Simulation summary

iridium, (311) surface plane, 3.5-Å-thick slab; hybrid DFT (HSE06); electronic DOS in a window of about ±0.2 eV centered on the Fermi energy: 1.016 states/eV per atom